formula & symmetry & case & method & remark & result \\
\hline
Mn$_4$CoIr$_7$ & C2, monoclinic & lattice fixed to that of Ru$_4$CoIr$_7$ & PBEsol & doubtful & avg. NN distance r$_{NN}$ 2.640 Å; avg. NN distance at the Mn site (12 neighbors) 2.672 Å \\
Ti4N3SO & Cm & +1.6% biaxial strain in the (001) plane, other dimensions held & r2SCAN & - & avg. NN distance r$_{NN}$ 2.063 Å; shortest bond length from N to its first coordination sphere 1.987 Å; maximum first-shell bond length around nitrogen 2.251 Å \\
Sr2Ni4Si3 & I-4m2 & on the lattice of Sr2Pt4Si3 & r2SCAN & - & avg. NN distance r$_{NN}$ 2.594 Å; mean first-shell distance ⟨R⟩ for the Ni site 2.450 Å \\
NbSeTe & - & isolated sheet, lattice fixed to that of MoSeTe & r2SCAN & - & avg. NN distance r$_{NN}$ 2.641 Å; thickness between the outermost atoms 3.582 Å; avg. NN distance at the Nb site (6 neighbors) 2.677 Å \\
Ga$_5$AlN$_2$Sb$_4$ & P3m1, trigonal & lattice fixed to that of Ga$_5$AlN$_2$As$_4$ & r2SCAN & - & avg. NN distance r$_{NN}$ 2.218 Å; avg. NN distance at the Sb site (4 neighbors) 2.434 Å \\
Cd$_2$PbSe$_2$Te & P3m1, trigonal & lattice fixed to that of Cd$_2$HgSe$_2$Te & r2SCAN & - & avg. NN distance r$_{NN}$ 2.705 Å; avg. NN distance at the Pb site (4 neighbors) 2.991 Å \\
cesium hexabromoplatinate (Cs$_2$PtBr$_6$) & Fm-3m, cubic & lattice fixed to that of Cs$_2$NpBr$_6$ & PBEsol & - & avg. NN distance r$_{NN}$ 2.792 Å; avg. NN distance at the Pt site (6 neighbors) 2.478 Å \\
ScNi$_2$Ga$_7$ & I4/mmm, tetragonal & lattice fixed to that of ScPt$_2$Ga$_7$ & r2SCAN & - & avg. NN distance r$_{NN}$ 2.574 Å; avg. NN distance at the Ni site (8 neighbors) 2.519 Å \\
palladium trifluoride (PdF$_3$) & R-3c, rhombohedral & under biaxial strain of +3.6% in the (10-10) plane, other dimensions fixed & r2SCAN & - & avg. NN distance r$_{NN}$ 2.018 Å; shortest bond length from Pd to its first coordination sphere 2.013 Å; maximum first-shell bond length around palladium 2.026 Å \\
Ga$_3$B$_2$Sb$_5$ & I-4m2, tetragonal & lattice fixed to that of Al$_3$B$_2$Sb$_5$ & r2SCAN & - & avg. NN distance r$_{NN}$ 2.503 Å; avg. NN distance at the Ga site (4 neighbors) 2.613 Å \\
CoFCl & P2$_1$/m, monoclinic & 90° spin-spiral state & rev-vdW-DF2 & - & avg. NN distance r$_{NN}$ 2.122 Å \\
Hf$_4$Pd & Fmmm, orthorhombic & lattice fixed to that of Ta$_4$Pd & r2SCAN & - & avg. NN distance r$_{NN}$ 2.742 Å; avg. NN distance at the Hf site (14 neighbors) 3.037 Å \\
silver gallium oxide (AgGaO$_2$) & Pna2$_1$, orthorhombic & [001], [010] shear strain component = +1.8% & HSE06 & - & avg. NN distance r$_{NN}$ 1.968 Å; shortest bond length from O to its first coordination sphere 1.837 Å; maximum first-shell bond length around oxygen 1.850 Å \\
RhPd$_3$ & Pmmn, orthorhombic & lattice fixed to that of RhNi$_3$ & PBEsol & - & avg. NN distance r$_{NN}$ 2.512 Å; avg. NN distance at the Pd site (12 neighbors) 2.521 Å \\
AuCu$_2$S$_2$ & I4/mmm, tetragonal & lattice fixed to that of AuAg$_2$S$_2$ & r2SCAN+D3(BJ) & - & avg. NN distance r$_{NN}$ 2.423 Å; avg. NN distance at the Cu site (4 neighbors) 2.560 Å \\
Cu$_2$GaAlS$_4$ & I-4, tetragonal & +3% strain along [110], no Poisson relaxation & HSE06 & - & avg. NN distance r$_{NN}$ 2.298 Å; shortest bond length from S to its first coordination sphere 2.272 Å; maximum first-shell bond length around sulfur 2.374 Å \\
Hf$_3$Ti$_5$C$_4$S$_2$O$_2$ & Pm, monoclinic & lattice fixed to that of Hf$_3$Zr$_5$C$_4$S$_2$O$_2$ & PBEsol & - & avg. NN distance r$_{NN}$ 2.261 Å; mean first-shell distance ⟨R⟩ for the Ti site 2.298 Å \\
Mg4AuCu2Al & C2/m & +2.25% shear strain between [100] and [010] & PBEsol & - & avg. NN distance r$_{NN}$ 2.715 Å; shortest bond length from Au to its first coordination sphere 2.704 Å; maximum first-shell bond length around gold 2.777 Å \\
Hg$_7$O$_3$Cl$_2$ & Pbcm, orthorhombic & under biaxial strain of +2% in the (001) plane, other dimensions fixed & HSE06 & - & avg. NN distance r$_{NN}$ 2.249 Å; shortest bond length from O to its first coordination sphere 2.034 Å; maximum first-shell bond length around oxygen 2.274 Å \\
Pd$_6$Si & P4/mmm, tetragonal & lattice fixed to that of Au$_6$Si & PBEsol & - & avg. NN distance r$_{NN}$ 2.637 Å; mean first-shell distance ⟨R⟩ for the Pd site 2.825 Å \\
SnGe$_4$SiN$_8$ & Pm, monoclinic & [100], [010] shear strain component = +3.6% & r2SCAN & - & avg. NN distance r$_{NN}$ 1.817 Å; shortest bond length from Sn to its first coordination sphere 1.946 Å; maximum first-shell bond length around tin 2.012 Å \\
NbPt & Pmma & +2.4% shear strain between [010] and [001] & r2SCAN & - & avg. NN distance r$_{NN}$ 2.783 Å; shortest bond length from Pt to its first coordination sphere 2.783 Å; maximum first-shell bond length around platinum 2.941 Å \\
MnFe$_3$Co$_2$Pt$_4$ & Pmm2, orthorhombic & lattice fixed to that of MnFe$_3$Co$_2$Ni$_4$ & r2SCAN & - & avg. NN distance r$_{NN}$ 2.453 Å; avg. NN distance at the Pt site (12 neighbors) 2.537 Å \\
Sc$_4$MnRu & Pmmn, orthorhombic & lattice fixed to that of Ti$_4$MnRu & r2SCAN & - & avg. NN distance r$_{NN}$ 2.539 Å; mean first-shell distance ⟨R⟩ for the Sc site 2.859 Å \\